Computed values

With PBEsol, we obtain for β-MoNi₄ a density of 9.786 g/cm³, a mean distance to the nearest neighbour of 2.501 Å, a lattice constant a of 5.654 Å, a lattice constant c of 3.511 Å and a mean distance from the Mo site to its 12 nearest neighbours of 2.516 Å. In experiments on it, a = 5.724, c = 3.564 Å (tetragonal, X-ray diffraction).
With PBEsol, we obtain for LuPtSn2 (space group P4/mmm) a density of 12.29 g/cm³, a lattice constant a of 4.407 Å, a lattice constant c of 4.226 Å and a mean distance from the Sn site to its 12 nearest neighbours of 3.074 Å.
Calculations on GePS₃ (space group Pc, no. 7) with r2SCAN+rVV10 yield a density of 2.909 g/cm³, a mean distance to the nearest neighbour of 2.109 Å, a lattice constant a of 6.398 Å, a lattice constant b of 7.442 Å, a lattice constant c of 11.46 Å and a β of the conventional cell of 123.3 °.
Calculations on Ru₃RhAl₄ (space group P4/mmm, no. 123) (P4/mmm atomic arrangement with 50% mixed pairs) with r2SCAN yield a density of 8.065 g/cm³ and a mean distance to the nearest neighbour of 2.580 Å.
With r2SCAN, we obtain for Ge₄HfSnO₈ (space group P2/m, no. 10) a density of 5.884 g/cm³, a mean distance to the nearest neighbour of 1.989 Å, a lattice constant a of 7.122 Å, a lattice constant b of 3.122 Å, a lattice constant c of 9.083 Å and a β of the conventional cell of 90.03 °.
Calculations on bcc elemental silver with LDA yield a density of 11.09 g/cm³, a mean distance to the nearest neighbour of 2.758 Å, a lattice constant a of 3.185 Å and a mean distance from the Ag site to its 8 nearest neighbours of 2.758 Å. In the lab, Ag (Fm-3m) shows a density of 10470 kg/m³ (298 K).
With PBE, we obtain for Zr₅Mn₅Si₆ (space group P31m, no. 157) a density of 5.921 g/cm³, a mean distance to the nearest neighbour of 2.522 Å, a lattice constant a of 7.398 Å, a lattice constant c of 5.320 Å and a mean distance from the Zr site to its first shell of neighbours of 2.989 Å.
With PBEsol, we obtain for VWO₅ (space group I4mm, no. 107) a density of 4.526 g/cm³, a mean distance to the nearest neighbour of 1.813 Å, a lattice constant a of 5.087 Å, a lattice constant c of 8.924 Å and a mean distance from the V site to its 5 nearest neighbours of 1.817 Å.